Computed values

orthorhombic sodium cuprate(III) (space group Cmcm) / r²SCAN+U / net spin moment: 0.00 μB/atom
monoclinic H6O13N4 (space group C2) / r²SCAN+rVV10 / net spin moment: 0.00 μB/atom
orthorhombic In2RhCa (space group Cmcm) / DFT (r2SCAN) / net spin moment: 0.00 μB/atom
monoclinic Os5Ta4Li (space group C2/m) / DFT (r2SCAN) / net spin moment: 0.00 μB/atom
trigonal LaNaSi2Te2O12 (space group P312) / r²SCAN+rVV10 / net spin moment: 0.00 μB/atom
HgIn2Se4 (space group I-42m) / r²SCAN+rVV10 / net spin moment: 0.00 μB/atom
orthorhombic AlIn2Rh3 (space group Cmmm) / r²SCAN+rVV10 / net spin moment: 0.00 μB/atom
Tl5GeS4 (space group C2/m) / vdW-DF3-opt2 / net spin moment: 0.00 μB/atom